DFT results

- corundum (Al₂O₃), Si at an interstitial site, charge state +4: r2SCAN minimum principal value of the onsite force-constant tensor Φii of the silicon atom 32.2 eV/Å², on-site force constant of Si along the intermediate principal axis 32.2 eV/Å², on-site force constant of Si along the stiffest direction 50.3 eV/Å²
- ZnInGaO4 (R3m), Si on Ga's site, ordered model, charge +1: r2SCAN minimum principal value of the onsite force-constant tensor Φii of the silicon atom 18.5 eV/Å², on-site force constant of Si along the intermediate principal axis 35.4 eV/Å², on-site force constant of Si along the stiffest direction 35.4 eV/Å²
- zinc-blende GaP (F-43m), interstitial Si, charge +2: r2SCAN Si self-force constant (same in all directions) 8.5 eV/Å²
- diamond-cubic Ge (Fd-3m), Si at an interstitial site, electrically neutral: PBEsol (remark: from a small supercell, whose images affect the defect strongly; the host's gap nearly or wholly closes in this functional) minimum principal value of the onsite force-constant tensor Φii of the silicon atom 4.7 eV/Å², on-site force constant of Si along the intermediate principal axis 6.4 eV/Å², on-site force constant of Si along the stiffest direction 10.1 eV/Å²
- β-Ga₂O₃ (C2/m), Si at the Ga position, Ga tetrahedral site, q = +1: r2SCAN minimum principal value of the onsite force-constant tensor Φii of the silicon atom 37.0 eV/Å², on-site force constant of Si along the intermediate principal axis 42.4 eV/Å², on-site force constant of Si along the stiffest direction 43.8 eV/Å²
- zinc-blende InP, Si at the In position, charge state +1: r2SCAN Si self-force constant (same in all directions) 12.1 eV/Å²
- 4H-SiC (P6₃mc), 4H structure, k site of the Si sublattice: PBEsol minimum principal value of the onsite force-constant tensor Φii of the silicon atom 24.6 eV/Å², on-site force constant of Si along the intermediate principal axis 25.6 eV/Å², on-site force constant of Si along the stiffest direction 25.6 eV/Å²
- cubic BAs, Si at an interstitial site, charge state +2: HSE06 (remark: from a small supercell, whose images affect the defect strongly) Si self-force constant (same in all directions) 12.9 eV/Å²
- wurtzite ZnO (P63mc), Si on Zn's site, charge +2: PBEsol minimum principal value of the onsite force-constant tensor Φii of the silicon atom 35.7 eV/Å², on-site force constant of Si along the intermediate principal axis 36.8 eV/Å², on-site force constant of Si along the stiffest direction 36.8 eV/Å²
- B3 AlAs, Si at an interstitial site, charge state +2: PBEsol Si self-force constant (same in all directions) 4.8 eV/Å²